Computed values

formula; symmetry; system; functional; remark; result
ordered Mg0.25Hg0.75S; P-43m, No. 215; aluminum dopant on a magnesium site (Al_Mg); r2SCAN+rVV10 with HSE06 band edges; further charges may be stable; "donor level (+1/0) above E_v 1.36 eV; donor level (+1/0) below E_c 0.01 eV"
Ga2TeS2; I41md, No. 109; vacancy on the sulfur sublattice (V_S); DD-RSH-CAM; -; "transition level (+2/0) above E_v 0.78 eV; transition level (+2/0) below E_c 2.70 eV; acceptor level (0/−1) above E_v 2.35 eV; acceptor level (0/−1) below E_c 1.13 eV; double acceptor level (−1/−2) above E_v 2.49 eV; double acceptor level (−1/−2) below E_c 0.99 eV"
Ca2ScSbO6; P21/c, No. 14; vacancy on the antimony sublattice (V_Sb); r2SCAN with HSE06 band edges; further charges may be stable; "transition level (+3/−1) above E_v 1.91 eV; transition level (+3/−1) below E_c 3.88 eV; transition level (−1/−4) above E_v 2.43 eV; transition level (−1/−4) below E_c 3.35 eV; transition level (−4/−5) above E_v 2.53 eV; transition level (−4/−5) below E_c 3.25 eV"
BaZrO3; R-3c; Dy on Ba's site; r2SCAN with HSE06 band edges; "further charges may be stable; 4f levels left out"; "donor level (+1/0) above E_v 4.70 eV; donor level (+1/0) below E_c 0.00 eV"
KCuZrS3; Cmcm, No. 63; vacancy on the potassium sublattice (V_K); DD-RSH-CAM; -; "acceptor level (0/−1) above E_v 0.01 eV; acceptor level (0/−1) below E_c 1.90 eV"
Ca2PtSnO6; P21/c; F on O's site, site 4e at 0.14 0.2 0.45; HSE06; -; "donor level (+1/0) above E_v 1.85 eV; donor level (+1/0) below E_c 0.91 eV; acceptor level (0/−1) above E_v 2.75 eV; acceptor level (0/−1) below E_c 0.00 eV"
alpha-Bi2O2(SeO3); -; vacancy on the bismuth sublattice (V_Bi), 4c lattice site at (0.38, 0.25, 0.47) in reduced coordinates; r2SCAN+rVV10 with HSE06 band edges; further charges may be stable; "donor level (+1/0) above E_v 0.72 eV; donor level (+1/0) below E_c 3.33 eV; transition level (0/−3) above E_v 1.25 eV; transition level (0/−3) below E_c 2.81 eV"
corundum (Al2O3); -; nitrogen–calcium complex (N_O–Ca_Al); r²SCAN; "Ca_Al–N_O(+5) may not be converged; Ca_Al–N_O(+4) can rearrange into a lower defect; Ca_Al–N_O(+4) may not be converged; the host may rearrange around Ca_Al–N_O(+4)"; transition level (+5/+4) above E_v -0.77 eV